crystal & case & theory & remark & result \\
\hline
amorphous HfO$_2$ with 6.7×10¹⁴ OH/cm² & reaction O-[C8H11O2Si]* + HfCp(NMe2)3 → O-Hf(C5H5)(NMe2)2* + [C8H11O2Si]NMe2* (HfCp(NMe2)3 = (cyclopentadienyl)tris(dimethylamido)hafnium) at a full inhibitor layer of trimethoxy(phenyl)silane (bound by SiPh(OMe)3 + H* → SiC8H11O2* + CH4O; 2.5 per nm²), less one molecule per cell,, cell footprint 1.19 nm², gas pressure set to 10 Pa & transition-state theory on r2SCAN+rVV10 & not checked against measurements; an unconfirmed saddle; one patch of a glass that a learned potential made; other bonds change too; the reference layer relaxed to a lower form; with estimated vibrations & log10 of the prefactor of the reaction from the adsorbed state in s⁻¹ (250 °C) 10.7; log10 of the rate constant of the reaction from the adsorbed state in s⁻¹ (250 °C) -8.9 \\
clean (110) facet of W & reaction Mo(CO)6 → Mo(CO)5* + CO* at a full inhibitor layer of ethanethiol (bound by EtSH → C2H5S* + ½ H2; 6.1 per nm²), less one molecule per cell,, cell footprint 1.48 nm², gas pressure set to 10 Pa & transition-state theory on r2SCAN+rVV10 & not checked against measurements; from a constrained structure, not a true saddle; other bonds change too; the inhibitors move aside, over an unknown barrier; the top is only an upper limit; the top may be a constrained point on the way into the layer; with estimated vibrations & log10 of the prefactor of the reaction from the adsorbed state in s⁻¹ (250 °C) 10.4 \\
clean (111) facet of Cu & reaction Ru(tmm)(CO)3 → Ru(tmm)(CO)2* + CO* (Ru(tmm)(CO)3 = tricarbonyl(trimethylenemethane)ruthenium) at a full inhibitor layer of HCOOH (bound by HCOOH → CHO2* + ½ H2; 6.7 per nm²), less one molecule per cell,, cell footprint 1.48 nm², gas pressure set to 10 Pa & transition-state theory on r2SCAN+rVV10 & not checked against measurements; from a constrained structure, not a true saddle; the inhibitors move aside, over an unknown barrier; the top may be a constrained point on the way into the layer; with estimated vibrations & log10 of the prefactor of the reaction from the adsorbed state in s⁻¹ (250 °C) 12.6; log10 of the rate constant of the reaction from the adsorbed state in s⁻¹ (250 °C) -0.8 \\
amorphous Ta2O5 with 4.7 OH per nm² & reaction O-H* + Ru(EtCp)(dmpd) → O-Ru(dmpd)* + EtCpH (Ru(EtCp)(dmpd) = (2,4-dimethylpentadienyl)(ethylcyclopentadienyl)ruthenium), 1.27 nm² cell, gas at 10 Pa & transition-state theory on r2SCAN+rVV10 & this method missed its lab check on sticking probabilities; one patch of a glass that a learned potential made; the saddle may be that of another motion; the slab has a lower form & log10 of the prefactor of the reaction from the adsorbed state in s⁻¹ (250 °C) 12.4; log10 of the rate constant of the reaction from the adsorbed state in s⁻¹ (250 °C) -1.4 \\
amorphous InGaZnO$_4$ with 6.9×10¹⁴ OH/cm² & reaction HfCl4 → HfCl3* + Cl* at a full inhibitor layer of (dimethylamino)trimethylsilane (bound by SiMe3(NMe2) + H* → SiC3H9* + C2H7N; 3.4 per nm²), less one molecule per cell,, cell footprint 1.16 nm², gas pressure set to 10 Pa & transition-state theory on r2SCAN+rVV10 & not checked against measurements; from a constrained structure, not a true saddle; one patch of a glass that a learned potential made; the slab has a lower form; the top may be a constrained point on the way into the layer; with estimated vibrations & log10 of the prefactor of the reaction from the adsorbed state in s⁻¹ (250 °C) 10.9 \\
clean (0001) facet of Ru & reaction [C8H17S]* + HfCl4 → Cl* + [C8H17S]HfCl3 at a full inhibitor layer of 1-octanethiol (bound by OctSH → C8H17S* + ½ H2; 5.7 per nm²), less one molecule per cell,, cell footprint 1.57 nm², gas pressure set to 10 Pa & transition-state theory on r2SCAN+rVV10 & not checked against measurements; from a constrained structure, not a true saddle; the products lie above the transition state; the reference layer relaxed to a lower form; the top may be a constrained point on the way into the layer; with estimated vibrations & log10 of the prefactor of the reaction from the adsorbed state in s⁻¹ (250 °C) 12.1; log10 of the rate constant of the reaction from the adsorbed state in s⁻¹ (250 °C) 1.9 \\
disordered RuO2 layer on Ru(0001), with 3.8 OH per nm² (a model of ruthenium's native oxide) & reaction Ru(tmm)(CO)3 → Ru(tmm)(CO)2* + CO (Ru(tmm)(CO)3 = tricarbonyl(trimethylenemethane)ruthenium) at a full inhibitor layer of butanethiol (bound by BuSH + OH* → C4H9S* + H2O; 3.8 per nm²), less one molecule per cell,, 1.57 nm² cell, gas at 10 Pa & transition-state theory on r2SCAN+rVV10 & not checked against measurements; a spectator ligand has slipped on or left its metal; an unconfirmed saddle; one patch of a glass that a learned potential made; the reference layer relaxed to a lower form; with estimated vibrations & log10 of the prefactor of the reaction from the adsorbed state in s⁻¹ (250 °C) 12.8 \\
Co native oxide surface model: wurtzite CoO(0001), 5.7 OH/nm², all bridging & reaction Ru(tmm)(CO)3 → Ru(tmm)(CO)2* + CO (Ru(tmm)(CO)3 = tricarbonyl(trimethylenemethane)ruthenium) at a full inhibitor layer of butylphosphonic acid (bound by BuPO3H2 → PC4H10O3* + H*; 2.8 per nm²), cell footprint 1.40 nm², gas pressure set to 10 Pa & transition-state theory on r2SCAN+rVV10 & not checked against measurements; with estimated vibrations & log10 of the prefactor of the reaction from the adsorbed state in s⁻¹ (250 °C) 13.0; log10 of the rate constant of the reaction from the adsorbed state in s⁻¹ (250 °C) -10.1 \\
amorphous SiO2 with 4.1 OH per nm² & reaction O-H* + CCTBA → O-Co2(CO)6(C6H10·H)* (CCTBA = dicobalt hexacarbonyl tert-butylacetylene) at a full inhibitor layer of (dimethylamino)trimethylsilane (bound by SiMe3(NMe2) + H* → SiC3H9* + C2H7N; 2.8 per nm²), 1.45 nm² cell, gas at 10 Pa & transition-state theory on r2SCAN+rVV10 & not checked against measurements; a structure isn't fully relaxed; from a constrained structure, not a true saddle; one patch of a glass that a learned potential made; other bonds change too; the slab has a lower form; with estimated vibrations & log10 of the prefactor of the reaction from the adsorbed state in s⁻¹ (250 °C) 11.8; log10 of the rate constant of the reaction from the adsorbed state in s⁻¹ (250 °C) -28.9 \\
bare TiN(100) surface & reaction [C5H4N]* + Mo(CO)6 → [C5H4N]Mo(CO)5* + CO at a full inhibitor layer of pyridine (bound by pyridine → C5H4N* + ½ H2; 4.5 per nm²), less one molecule per cell,, cell footprint 1.78 nm², gas pressure set to 10 Pa & transition-state theory on r2SCAN+rVV10 & not checked against measurements; from a constrained structure, not a true saddle; its electronic state is in doubt; with estimated vibrations & log10 of the prefactor of the reaction from the adsorbed state in s⁻¹ (250 °C) 10.6; log10 of the rate constant of the reaction from the adsorbed state in s⁻¹ (250 °C) -27.7 \\
amorphous MoO3 with 4.1 OH per nm² (a model of molybdenum's native oxide) & reaction O-[C4H12NSi]* + HfCl4 → O-HfCl3* + [C4H12NSi]Cl at a full inhibitor layer of bis(dimethylamino)dimethylsilane (bound by SiMe2(NMe2)2 + H* → SiC4H12N* + C2H7N; 2.0 per nm²), less one molecule per cell,, 1.46 nm² cell, gas at 10 Pa & transition-state theory on r2SCAN+rVV10 & not checked against measurements; a surface atom is drawn up, over an unknown barrier; from a constrained structure, not a true saddle; one patch of a glass that a learned potential made; the reference layer relaxed to a lower form; with estimated vibrations & log10 of the prefactor of the reaction from the adsorbed state in s⁻¹ (250 °C) 13.1; log10 of the rate constant of the reaction from the adsorbed state in s⁻¹ (250 °C) -4.5 \\
Si0.5Ge0.5(100)-(2×1), with one H on each dimer atom & reaction Si-H* + Ru(dmbd)(CO)3 → Si-Ru(CO)3(dmbd·H)* (Ru(dmbd)(CO)3 = tricarbonyl(2,3-dimethylbutadiene)ruthenium), 1.22 nm² cell, gas at 10 Pa & transition-state theory on r2SCAN+rVV10 & this method missed its lab check on sticking probabilities; one random arrangement of the alloy; the saddle may be that of another motion; with estimated vibrations & log10 of the prefactor of the reaction from the adsorbed state in s⁻¹ (250 °C) 12.4; log10 of the rate constant of the reaction from the adsorbed state in s⁻¹ (250 °C) -1.0 \\
amorphous Si3N4 with 4.3 F and 4.3 NH per nm² & reaction F* + Hf(MeCp)2Me(OMe) → OMe* + Hf(MeCp)2MeF (Hf(MeCp)2Me(OMe) = methoxo(methyl)bis(methylcyclopentadienyl)hafnium), 1.16 nm² cell, gas at 10 Pa & transition-state theory on r2SCAN+rVV10 & this method missed its lab check on sticking probabilities; a higher saddle may lie on the way; its edge-sharing tetrahedra may be unusually reactive; one patch of a glass that a learned potential made; the slab has a lower form & log10 of the prefactor of the reaction from the adsorbed state in s⁻¹ (250 °C) 10.3; log10 of the rate constant of the reaction from the adsorbed state in s⁻¹ (250 °C) -0.4 \\
bare Rh(111) & reaction [C4H9S]* + MoO2Cl2 → Cl* + [C4H9S]MoO2Cl at a full inhibitor layer of butanethiol (bound by BuSH → C4H9S* + ½ H2; 7.0 per nm²), 0.99 nm² cell, gas at 10 Pa & transition-state theory on r2SCAN+rVV10 & not checked against measurements; a lower path may exist; an inhibitor lifts off the surface, over an unknown barrier; from a constrained structure, not a true saddle; includes a rearrangement of the surface; r2SCAN+rVV10's magnetism here may be an artefact; with estimated vibrations & log10 of the prefactor of the reaction from the adsorbed state in s⁻¹ (400 °C) 12.6; log10 of the rate constant of the reaction from the adsorbed state in s⁻¹ (400 °C) -24.5 \\
Si(110), with one H on each top Si atom & reaction Si-H* + Ru(dmbd)(CO)3 → Si-Ru(CO)3(dmbd·H)* (Ru(dmbd)(CO)3 = tricarbonyl(2,3-dimethylbutadiene)ruthenium), 1.25 nm² cell, gas at 10 Pa & transition-state theory on r2SCAN+rVV10 & this method missed its lab check on sticking probabilities; with estimated vibrations & log10 of the prefactor of the reaction from the adsorbed state in s⁻¹ (250 °C) 13.4; log10 of the rate constant of the reaction from the adsorbed state in s⁻¹ (250 °C) -0.6 \\
bare Mo(110) & reaction [C4H9S]* + InMe3 → Me* + [C4H9S]InMe2* (InMe3 = trimethylindium) at a full inhibitor layer of butanethiol (bound by BuSH → C4H9S* + ½ H2; 5.9 per nm²), less one molecule per cell,, 1.54 nm² cell, gas at 10 Pa & transition-state theory on r2SCAN+rVV10 & not checked against measurements; from a constrained structure, not a true saddle; the top may be a constrained point on the way into the layer; with estimated vibrations & log10 of the prefactor of the reaction from the adsorbed state in s⁻¹ (250 °C) 12.1; log10 of the rate constant of the reaction from the adsorbed state in s⁻¹ (250 °C) 3.4 \\
hydroxylated hexagonal La2O3(0001), with 10.0 OH per nm² & reaction O-H* + MoCl5 → O-MoCl4* + HCl at a full inhibitor layer of aniline (bound by aniline + OH* → C6H6N* + H2O; 3.3 per nm²), 1.20 nm² cell, gas at 10 Pa & transition-state theory on r2SCAN+rVV10 & not checked against measurements; a surface atom is drawn up, over an unknown barrier; from a constrained structure, not a true saddle; the adsorbed precursor is ionized, so this holds only at about one per cell; the reference layer relaxed to a lower form; the slab has a lower form; the surface has many forms, and lower ones may exist; the true top may be higher; with estimated vibrations & log10 of the prefactor of the reaction from the adsorbed state in s⁻¹ (400 °C) 11.2; log10 of the rate constant of the reaction from the adsorbed state in s⁻¹ (400 °C) 2.7 \\
amorphous Al$_2$O$_3$ with 7.2×10¹⁴ OH/cm² & reaction WOCl4 → WOCl3* + Cl* at a full inhibitor layer of aniline (bound by aniline + OH* → C6H6N* + H2O; 4.5 per nm²), cell footprint 1.11 nm², gas pressure set to 10 Pa & transition-state theory on r2SCAN+rVV10 & not checked against measurements; from a constrained structure, not a true saddle; one patch of a glass that a learned potential made; the slab has a lower form; with estimated vibrations & log10 of the prefactor of the reaction from the adsorbed state in s⁻¹ (400 °C) 11.2; log10 of the rate constant of the reaction from the adsorbed state in s⁻¹ (400 °C) -20.8 \\
amorphous WO3 with 4.1 OH per nm² (a model of tungsten's native oxide) & reaction C5H13O3Si* + H2O → C5H14O3Si + OH* at a full inhibitor layer of trimethoxy(propyl)silane (bound by Si(nPr)(OMe)3 + H* → SiC5H13O2* + CH4O; 2.0 per nm²), 1.46 nm² cell, gas at 10 Pa & transition-state theory on r2SCAN+rVV10 & this method missed its lab check on layers' densities and losses; a higher saddle may lie on the way; one patch of a glass that a learned potential made; with estimated vibrations & log10 of the prefactor of the reaction from the adsorbed state in s⁻¹ (250 °C) 10.6; log10 of the rate constant of the reaction from the adsorbed state in s⁻¹ (250 °C) -2.3 \\
clean C54-TiSi$_2$(001) & reaction [C2H5O]* + MoCl5 → Cl* + [C2H5O]MoCl4* at a full inhibitor layer of ethanol (bound by EtOH → C2H5O* + H*; 5.1 per nm²), less one molecule per cell,, cell footprint 1.57 nm², gas pressure set to 10 Pa & transition-state theory on r2SCAN+rVV10 & not checked against measurements; from a constrained structure, not a true saddle; the slab has a lower form; with estimated vibrations & log10 of the prefactor of the reaction from the adsorbed state in s⁻¹ (400 °C) 13.2; log10 of the rate constant of the reaction from the adsorbed state in s⁻¹ (400 °C) 4.3 \\
clean (111) facet of Pt & reaction [C4H7O]* + MoCl5 → Cl* + [C4H7O]MoCl4* at a full inhibitor layer of butanal (bound by butanal → C4H7O* + ½ H2; 5.4 per nm²), cell footprint 1.67 nm², gas pressure set to 10 Pa & transition-state theory on r2SCAN+rVV10 & not checked against measurements; an unconfirmed saddle; the adsorbed precursor is ionized, so this holds only at about one per cell; the reference layer relaxed to a lower form; with estimated vibrations & log10 of the prefactor of the reaction from the adsorbed state in s⁻¹ (400 °C) 11.9; log10 of the rate constant of the reaction from the adsorbed state in s⁻¹ (400 °C) 0.9 \\
clean (0001) facet of Co & reaction Ru(chd)(CO)3 → Ru(CO)3* + chd* (Ru(chd)(CO)3 = tricarbonyl(1,3-cyclohexadiene)ruthenium), cell footprint 0.84 nm², gas pressure set to 10 Pa & transition-state theory on r2SCAN+rVV10 & this method missed its lab check on sticking probabilities; from a constrained structure, not a true saddle; with estimated vibrations & log10 of the prefactor of the reaction from the adsorbed state in s⁻¹ (250 °C) 13.2; log10 of the rate constant of the reaction from the adsorbed state in s⁻¹ (250 °C) 4.1 \\
wurtzite-phase ZnO(0001) hydroxylated to a coverage of 5.6 bridge-bonded OH per nm² & reaction O-H* + Hf(NMe2)4 → O-Hf(NMe2)3* + HNMe2 (Hf(NMe2)4 = tetrakis(dimethylamido)hafnium) at a full inhibitor layer of (dimethylamino)trimethylsilane (bound by SiMe3(NMe2) + H* → SiC3H9* + C2H7N; 2.8 per nm²), cell footprint 1.44 nm², gas pressure set to 10 Pa & transition-state theory on r2SCAN+rVV10 & not checked against measurements; the polar slab has an unscreened field; with estimated vibrations & log10 of the prefactor of the reaction from the adsorbed state in s⁻¹ (250 °C) 7.7; log10 of the rate constant of the reaction from the adsorbed state in s⁻¹ (250 °C) -19.4 \\